DFT (r2SCAN) predicts that CrIr2Zn2 in I4/mmm has a Zn NQCC (absolute value) of 1.50 MHz and a Zn NQR frequency ν_NQR (highest line) of 0.447 MHz.
DFT (r2SCAN) predicts that Hf2MnGa in P4/mmm has a Mn NQCC (absolute value) of 23.6 MHz, a Mn NQR frequency ν_NQR (highest line) of 7.08 MHz, an EFG Vzz (Ga) of -1.02 ×10²¹ V/m², an electric field gradient asymmetry η at the gallium nucleus of 0.00, a Ga NQCC (absolute value) of 4.20 MHz and a Ga NQR frequency ν_NQR (highest line) of 2.10 MHz.
r2SCAN+rVV10 predicts that LaBiSb in Cmce has a Bi NQCC (absolute value) of 932 MHz, a Bi NQR frequency ν_NQR (highest line) of 155 MHz, an EFG Vzz (Sb) of 40.5 ×10²¹ V/m², an electric field gradient asymmetry η at the antimony nucleus of 0.01, a Sb NQCC (absolute value) of 532 MHz and a Sb NQR frequency ν_NQR (highest line) of 160 MHz.
DFT (r2SCAN) gives TbPdGa2 in Cmcm a Ga NQCC (absolute value) of 16.0 MHz and a Ga NQR frequency ν_NQR (highest line) of 8.08 MHz.
DFT (r2SCAN) gives ScGeO in P4/nmm a Ge NQCC (absolute value) of 50.7 MHz, a Ge NQR frequency ν_NQR (highest line) of 8.46 MHz, an EFG Vzz (O) of 0.63 ×10²¹ V/m², an electric field gradient asymmetry η at the oxygen nucleus of 0.00, an O NQCC (absolute value) of 0.389 MHz and an O NQR frequency ν_NQR (highest line) of 0.117 MHz.
r2SCAN+rVV10 predicts that RbCu2Br3 in Cmcm has a Cu NQCC (absolute value) of 15.2 MHz and a Cu NQR frequency ν_NQR (highest line) of 8.46 MHz.
DFT (r2SCAN) predicts that SrZn2Al in Cmcm has a Zn NQCC (absolute value) of 11.5 MHz, a Zn NQR frequency ν_NQR (highest line) of 3.06 MHz, an EFG Vzz (Al) of -0.68 ×10²¹ V/m², an electric field gradient asymmetry η at the aluminum nucleus of 0.70, an Al NQCC (absolute value) of 2.42 MHz and an Al NQR frequency ν_NQR (highest line) of 0.674 MHz.
DFT (r2SCAN) gives Sr2Ru2GeN in Immm a Ru NQCC (absolute value) of 161 MHz, a Ru NQR frequency ν_NQR (highest line) of 46.4 MHz, an EFG Vzz (Ge) of 16.6 ×10²¹ V/m², an electric field gradient asymmetry η at the germanium nucleus of 0.88, a Ge NQCC (absolute value) of 78.7 MHz and a Ge NQR frequency ν_NQR (highest line) of 12.3 MHz.